Simulation summary

* ReRu (No. 156): DFT-PBEsol heat of formation -0.06 eV per atom
* RhCo4Al7 (No. 47): DFT-PBEsol (remark: doubtful: it includes the strain energy of another functional's geometry) heat of formation -0.33 eV per atom
* Mg2NiSi2O7 (No. 113): PBE+U heat of formation -2.70 eV per atom
* CdHg2Zn2Te5 (Imm2): DFT-PBE heat of formation -0.33 eV per atom